DFT results

## melt-quenched amorphous InGaZnO4 (quench rate 270 K/ps), Ga atom (with a share of the trapped electrons; neighbours O at 1.86, 1.93 and 1.97 Å; nearest metal In at 2.60 Å; 2.41 Å from the defect) at an O vacancy holding one H (charge -1; as H on metal; the missing O was bonded to 1 In, 1 Ga and 2 Zn; nearest metals Ga at 1.9 Å, Zn at 2.1 Å, In at 2.3 Å, Ga at 2.4 Å and Zn at 2.5 Å)
HSE06 ΔSCF on r2SCAN geometries results
remark: not checked against measurements; a learned potential made the glass; metals trap two of the electrons, and in HSE06 such forms are almost never as stable as charge +1; without the cell's charged background, about 0.2 eV higher per unit of positive charge
core-level Ga 2p binding-energy shift (relative to its element's mean in the defect-free film): -0.82 eV

## β-Si3N4, complex formed by silicon-site titanium and a nitrogen vacancy defect, charge 0, spin 1/2, on the N site with 3 Si at a mean 1.73 Å, about Cs symmetry, nucleus: Si with 4 N at 1.71 to 1.74 Å, 3.17 Å from the atom with the most spin, mean of 2 alike
HSE results
remark: the isotropic part lacks core polarization
isotropic ²⁹Si hyperfine coupling a: -8.05 MHz
axial ²⁹Si hyperfine coupling b (A∥ = a + 2b): -0.43 MHz